Calculated properties

ordered Hf0.5Zr0.5O2 (Pc), hydrogen–lanthanum complex (H_i–La_Hf), polar orthorhombic phase, Hf and Zr in alternate (001) planes, charge -2, C1 symmetry by r2SCAN meta-GGA -> bond length r(H–Zr) in the defect centre 2.012 Å, net spin magnetic moment 0 μB